First-principles data

PBEsol gives a neutral vacant arsenic site (Va_{As}) in CsAsH2 in Cm (48-atom cell) (remark: doubtful: a label or description may not fit the structure that was computed) a mean outward relaxation of the nearest neighbours around the defect of -0.760 Å. rev-vdW-DF2 predicts that the (100) surface of BaPtGa in P4/nmm (4.6 Å film) (remark: doubtful: it includes the strain energy of another functional's geometry) has a surface energy of 0.60 J/m2.